Computed values

r2SCAN+rVV10 gives an isolated slab with 4 metal-atom layers built from bulk P42/nmc Hf0.5Zr0.5O2 in the (110) orientation (indices defined for lattice constants 3.6, 3.6, 5.2 Å, hafnium and zirconium occupying alternate planes, double-sided adsorption with 2 H2O per side in a 26 Å² cell) (remark: not checked against measurements) a surface stress σs parallel to the 5.06 Å side of the cell (+ tensile, − compressive) of -0.85 N/m, a surface stress ⊥ 5.06 Å cell edge (+ tensile, − compressive) of 0.12 N/m and a magnitude of the surface shear stress along the 5.06 Å cell edge of 0.01 N/m.

r2SCAN+rVV10 gives a freestanding ZrO2 membrane with (001) faces and 6 cation layers, derived from the polar oIII polymorph (Pca2_1) (polarized along c, with F⁻ and H⁺ adsorbed on the positive and negative surfaces respectively, each at a coverage of 1 per 27 Å²) (remark: not checked against measurements) a surface stress σs parallel to the 5.06 Å side of the cell (+ tensile, − compressive) of 1.72 N/m, a surface stress ⊥ 5.06 Å cell edge (+ tensile, − compressive) of -0.70 N/m and a magnitude of the surface shear stress along the 5.06 Å cell edge of 2.19 N/m.